* CuTe(001) on top of ferroelectric orthorhombic HfO₂(100): r2SCAN+rVV10 with HSE06 band edges (remark: this method failed a lab check: a barrier's change between two metals on one substrate) φ_Bn 2.10 eV, φ_Bp 3.94 eV
* a-Sc₀.₆Ge₀.₄O₁.₂₄N₀.₃₁/4H-SiC: r2SCAN (remark: a learned potential made the glass) dielectric layer mass density 3.868 g/cc, relative permittivity of the insulating film at optical frequencies 3.960
* interface of AlSb with In₀.₈₇₅Ga₀.₁₂₅As₀.₆₂₅Sb₀.₃₇₅, pseudomorphic on GaSb(001): HSE06+SOC (remark: a layer has next to no gap) conduction band offset E_c(In₀.₈₇₅Ga₀.₁₂₅As₀.₆₂₅Sb₀.₃₇₅) − E_c(AlSb) -1.231 eV, valence band offset E_v(AlSb) − E_v(In₀.₈₇₅Ga₀.₁₂₅As₀.₆₂₅Sb₀.₃₇₅) -0.196 eV, theoretical E_g(AlSb) 1.456 eV, theoretical E_g(In₀.₈₇₅Ga₀.₁₂₅As₀.₆₂₅Sb₀.₃₇₅) 0.029 eV
* SrZr0.75Ti0.25O3/KTaO3 on BaTiO3(001): a dielectric-dependent hybrid+SOC (remark: this method failed a lab check: barrier for electrons) conduction band offset E_c(KTaO₃) − E_c(SrZr₀.₇₅Ti₀.₂₅O₃) -1.048 eV
* VTe₂ contact to 1L WSSe (S side down): r2SCAN+rVV10 with HSE06 band edges (remark: this method failed a lab check: a barrier's change between two contacts, against spectra) φ_Bn 0.85 eV, φ_Bp 1.08 eV
* a-Y₀.₉Ti₀.₁O₀.₉₄N₀.₄/1L WSe₂: r2SCAN (remark: a learned potential made the glass; this method failed its lab check) dielectric layer mass density 4.872 g/cc, relative permittivity of the insulating film at optical frequencies 4.629
* RuO₂(110) contact to 1L PdSe₂: r2SCAN+rVV10 with HSE06 band edges (remark: this method failed a lab check: a barrier's change between two contacts, against spectra) φ_Bn 1.264 eV, φ_Bp 0.981 eV
* a-Ti₀.₆La₀.₄O₁.₃₁N₀.₃₃/4H-SiC: r2SCAN with hybrid band edges (remark: a learned potential made the glass) valence band offset E_v(4H-SiC) − E_v(Ti₀.₆La₀.₄O₁.₃₁N₀.₃₃) 1.251 eV